At the SevenNet-l3i5 (machine-learned potential) level, CaBaZr2O6 (space group P4mm) shows a wavenumber of the lowest-lying optical phonon at the Brillouin zone centre (negative if imaginary) of -66.18 cm⁻¹.

According to LDA, Cd₂Ga₂O₅ (space group #164) (P = 6 GPa) has a wavenumber of the lowest-lying optical phonon at the Brillouin zone centre (negative if imaginary) of 62.74 cm⁻¹.

At the PBEsol level, ScCo2 (space group Fd-3m) shows a wavenumber of the lowest-lying optical phonon at the Brillouin zone centre (negative if imaginary) of 159.7 cm⁻¹.

According to PET-OMat-S (machine-learned potential), CdCuO2 (space group P-4m2) has a wavenumber of the lowest-lying optical phonon at the Brillouin zone centre (negative if imaginary) of 135.1 cm⁻¹.

According to PET-OMat-S (machine-learned potential), GeSi2O6 (space group C2) has a wavenumber of the lowest-lying optical phonon at the Brillouin zone centre (negative if imaginary) of 119.4 cm⁻¹.

According to PBE+D3(BJ), SSeSn (space group #186) ((0001) biaxial strain, ε = +1.5%) has a wavenumber of the lowest-lying optical phonon at the Brillouin zone centre (negative if imaginary) of 24.45 cm⁻¹.

According to PBEsol, NiPtSi (space group #216) (P = 2.5 GPa) has a wavenumber of the lowest-lying optical phonon at the Brillouin zone centre (negative if imaginary) of 197.6 cm⁻¹.

According to rigid-ion Morse (force field), fluorite-type tin dioxide (cell parameters taken from ZrO₂) has a wavenumber of the lowest-lying optical phonon at the Brillouin zone centre (negative if imaginary) of 258.0 cm⁻¹.

According to PBEsol, O₄SnTe (space group #62) has a wavenumber of the lowest-lying optical phonon at the Brillouin zone centre (negative if imaginary) of -44.44 cm⁻¹.

At the r2SCAN level, wurtzite gallium phosphide ((0001) biaxial strain, ε = +1.5%) shows a wavenumber of the lowest-lying optical phonon at the Brillouin zone centre (negative if imaginary) of 82.00 cm⁻¹, a mean clamped-ion dielectric constant of 9.303 and a long-wavelength index of refraction (isotropic average) of 3.050. When unstrained GaP (F-43m) is measured, the electronic permittivity is 9.091 and the refractive index is 3.2 (298 K).

At the PBE level, BaBiLiO₆Te (space group #216) shows a wavenumber of the lowest-lying optical phonon at the Brillouin zone centre (negative if imaginary) of -230.8 cm⁻¹.

At the SevenNet-l3i5+D3(BJ) (machine-learned potential) level, Na₂NbO₆Ta (space group #146) shows a wavenumber of the lowest-lying optical phonon at the Brillouin zone centre (negative if imaginary) of 66.74 cm⁻¹.